Relaxed structures from a DFT study of the aqueous cleavage of the Si-O bond of SiF3-OAl(OH)3⁻ (a cluster model of a silicate of Al) by HF2⁻; 3 further explicit waters

They can include metastable forms and fragments. Learned potentials proposed many of the starting structures.

The reactants' complex (1 Al, 5 F, 10 H, 7 O and 1 Si atoms, charge -2, singlet), relaxed in B3LYP-D4 in a continuum of water:
24
pbc="F F F"
O -1.08 0.615 0.234
Al -0.473 0.232 -1.425
O -1.505 -0.993 -2.123
O -0.217 1.725 -2.295
O 1.116 -0.502 -1.255
Si 2.148 -1.352 -0.455
F 2.254 -2.865 -0.948
F 1.865 -1.438 1.111
F 3.634 -0.782 -0.577
F -1.555 -1.223 1.785
F 0.179 2.192 1.627
O 1.435 3.165 -0.516
O -0.046 0.241 3.476
O -1.206 -3.013 -0.158
H -1.316 -0.173 0.874
H -2.441 -0.791 -2.256
H -0.986 2.266 -2.519
H -0.56 1.313 0.807
H 1.021 2.844 0.323
H 0.896 2.726 -1.211
H -0.598 -0.37 2.935
H 0.098 1.006 2.87
H -1.335 -2.41 -0.922
H -1.326 -2.412 0.618

The products' complex (1 Al, 5 F, 10 H, 7 O and 1 Si atoms, charge -2, singlet), relaxed in B3LYP-D4 in a continuum of water:
24
pbc="F F F"
O 0.372 -1.577 -0.773
Al 1.835 -0.581 -0.78
O 2.618 -0.995 -2.298
O 2.865 -0.813 0.643
O 1.295 1.115 -0.682
Si -2.104 1.054 1.089
F -2.862 0.794 2.571
F -0.812 1.876 1.801
F -1.229 -0.431 1.272
F -3.301 0.217 0.238
F -2.932 2.512 0.855
O -1.247 1.317 -0.543
O -1.462 -0.556 -2.438
O 1.128 -0.644 2.785
H -0.205 -1.373 -0.016
H -1.494 0.665 -1.259
H 3.383 -1.628 0.683
H 1.831 1.741 -0.178
H -0.219 1.302 -0.529
H 1.792 -0.72 2.057
H 3.48 -0.597 -2.478
H -2.247 -1.125 -2.418
H 0.284 -0.505 2.315
H -0.766 -1.049 -1.917

An intermediate (1 Al, 5 F, 10 H, 7 O and 1 Si atoms, charge -2, singlet), relaxed in B3LYP-D4 in a continuum of water:
24
pbc="F F F"
O -1.379 -1.689 -0.719
Al -1.392 0.029 -0.231
O -2.974 0.578 -0.749
O -1.121 0.157 1.524
O -0.08 0.91 -0.952
Si 1.486 1.24 -1.084
F 2.545 0.854 0.126
F 1.896 -0.272 -1.814
F 2.066 1.977 -2.431
F 1.354 2.801 -0.361
F -2.494 -2.548 -2.631
O 1.305 -0.985 2.038
O 1.246 -2.513 -0.315
O -0.068 2.655 2.064
H -1.993 -2.161 -1.786
H -3.207 1.5 -0.582
H -1.817 -0.169 2.112
H 1.566 -1.806 -0.912
H 0.407 -0.581 1.919
H 1.905 -0.33 1.642
H 1.293 -2.091 0.575
H -0.5 -2.122 -0.607
H -0.483 1.77 1.931
H 0.439 2.794 1.241

An intermediate (1 Al, 5 F, 10 H, 7 O and 1 Si atoms, charge -2, singlet), relaxed in B3LYP-D4 in a continuum of water:
24
pbc="F F F"
O -0.1 -2.287 0.655
Al 0.421 -1.36 -0.757
O 2.146 -1.028 -0.547
O 0.013 -2.256 -2.206
O -0.262 0.314 -0.807
Si -2.02 0.794 -0.816
F -3.663 1.212 -0.785
F -1.556 2.402 -1.092
F -1.926 1.078 0.885
F -2.096 0.512 -2.492
F -2.383 -0.844 -0.521
O 2.333 0.486 1.719
O -0.226 -0.303 2.552
O 1.46 2.279 -0.136
H -1.023 -2.573 0.628
H 2.74 -1.789 -0.578
H 0.145 -1.814 -3.056
H 0.353 1.071 -0.607
H 1.459 0.268 2.122
H 1.834 1.772 0.63
H 2.375 -0.128 0.941
H -0.162 -1.099 1.966
H 0.967 3.015 0.259
H -0.828 0.279 2.043

An intermediate (1 Al, 5 F, 10 H, 7 O and 1 Si atoms, charge -2, singlet), relaxed in B3LYP-D4 in a continuum of water:
24
pbc="F F F"
O -0.236 -2.076 0.6
Al 0.531 -1.199 -0.892
O 2.235 -1.04 -0.504
O 0.306 -2.28 -2.246
O -0.257 0.334 -0.92
Si -1.925 0.729 -0.77
F -3.595 1.096 -0.568
F -1.625 2.386 -1.065
F -1.746 1.001 0.953
F -2.233 0.439 -2.432
F -2.345 -0.952 -0.418
O 2.437 0.668 1.611
O 0.025 -0.321 2.496
O 1.275 2.379 -0.228
H -1.203 -1.96 0.429
H 2.804 -1.815 -0.603
H -0.575 -2.319 -2.644
H 0.675 1.624 -0.518
H 0.909 0.069 2.274
H 2.081 1.432 1.099
H 2.497 -0.028 0.909
H -0.079 -1.509 1.433
H 0.662 3.095 -0.007
H -0.619 0.248 2.012

An intermediate (1 Al, 5 F, 10 H, 7 O and 1 Si atoms, charge -2, singlet), relaxed in B3LYP-D4 in a continuum of water:
24
pbc="F F F"
O -0.403 2.003 1.893
Al -0.706 1.22 0.371
O 0.678 1.448 -0.762
O -2.244 1.623 -0.35
O -0.737 -0.582 0.53
Si 0.259 -2.029 -0.139
F 1.58 -1.51 0.81
F -0.373 -2.89 1.186
F 1.103 -3.397 -0.66
F -1.116 -2.48 -1.072
F 2.696 2.325 0.112
O -2.898 -0.519 -2.008
O 2.259 0.792 2.256
O 0.842 -1.024 -1.444
H 0.455 1.727 2.267
H 1.629 1.874 -0.369
H -2.428 2.533 -0.618
H -1.325 -0.913 1.227
H -2.709 0.276 -1.458
H -2.282 -1.196 -1.667
H 1.986 -0.036 1.814
H 2.51 1.383 1.505
H 0.349 -1.166 -2.264
H 0.875 0.537 -1.16

An intermediate (1 Al, 5 F, 10 H, 7 O and 1 Si atoms, charge -2, singlet), relaxed in B3LYP-D4 in a continuum of water:
24
pbc="F F F"
O -1.886 0.967 1.445
Al -1.569 0.515 -0.223
O -0.333 1.565 -0.946
O -3.04 0.372 -1.147
O -0.736 -1.09 0.045
Si 0.417 -1.895 -1.12
F 1.528 -2.531 -2.21
F -0.601 -3.224 -1.269
F 1.227 -2.571 0.189
F -0.387 -1.058 -2.347
F 2.355 0.156 1.319
O 0.15 -0.589 2.585
O 1.424 2.637 0.931
O 1.517 -0.378 -0.936
H -2.121 1.883 1.638
H -0.535 2.013 -1.778
H -2.964 0.151 -2.085
H -0.427 -1.167 0.984
H 1 -0.267 2.186
H -0.498 0.133 2.43
H 1.835 1.766 1.146
H 0.76 2.391 0.249
H 1.912 -0.22 0.015
H 0.971 0.44 -1.101
